r²SCAN predicts that the O atom (of those within 4 Å) whose 1s level changes most at interstitial H (charge -1) in amorphous Ga-Zn-O with Ga:Zn = 1:5 (remark: such values missed their lab check; a learned potential made the glass; some sites include a lasting rearrangement of the glass; most sites probably have a lower form) has a size of the quadrupole coupling C_Q of ¹⁷O (mean over 27 sites) of 3.19 MHz, a size of the quadrupole coupling C_Q of ¹⁷O (lowest of 27 sites) of 1.18 MHz, a size of the quadrupole coupling C_Q of ¹⁷O (highest of 27 sites) of 5.43 MHz, a scatter (1σ) of the size of the quadrupole coupling C_Q of ¹⁷O (over 27 sites) of 1.19 MHz, a size of the quadrupole coupling C_Q of ¹⁷O (mean over the 7 sites where it's bonded to 1 Ga and 3 Zn) of 2.67 MHz and a size of the quadrupole coupling C_Q of ¹⁷O (mean over the 6 sites where it's bonded to 3 Zn) of 4.07 MHz.
HSE06 on r2SCAN geometries predicts that the O atom (of those within 4 Å) whose 1s level changes most at an O vacancy holding one H (charge -1; with two electrons trapped on metals) in amorphous Ga-Zn-O with Ga:Zn = 2:1 (remark: such values missed their lab check; a learned potential made the glass; some sites may ionize in a larger cell; some sites include a lasting rearrangement of the glass) has a size of the quadrupole coupling C_Q of ¹⁷O (mean over the 7 sites where it's bonded to 3 Ga) of 5.40 MHz and a size of the quadrupole coupling C_Q of ¹⁷O (mean over the 4 sites where it's bonded to 1 Ga and 2 Zn) of 4.61 MHz.
LAK on r2SCAN geometries gives a hydroxyl's O at interstitial H (charge -1; with two electrons trapped on metals) in amorphous In-Zn-O with In:Zn = 1:5 (remark: such values missed their lab check; a learned potential made the glass; most sites may ionize in a larger cell; some sites include a lasting rearrangement of the glass; most sites are probably less stable than at charge +1) a size of the quadrupole coupling C_Q of ¹⁷O (mean over the 11 sites where it's bonded to 3 Zn) of 5.36 MHz.
HSE06 on r2SCAN geometries predicts that the O atom (of those within 4 Å) whose 1s level changes most at an O vacancy holding two H (charge 0) in reduced-density amorphous InGaZnO4 (ρ = 5.24 g cm⁻³) (remark: such values missed their lab check; a learned potential made the glass; some sites include a lasting rearrangement of the glass) has a size of the quadrupole coupling C_Q of ¹⁷O (mean over 9 sites) of 3.62 MHz, a size of the quadrupole coupling C_Q of ¹⁷O (lowest of 9 sites) of 1.19 MHz, a size of the quadrupole coupling C_Q of ¹⁷O (highest of 9 sites) of 5.11 MHz and a scatter (1σ) of the size of the quadrupole coupling C_Q of ¹⁷O (over 9 sites) of 1.39 MHz.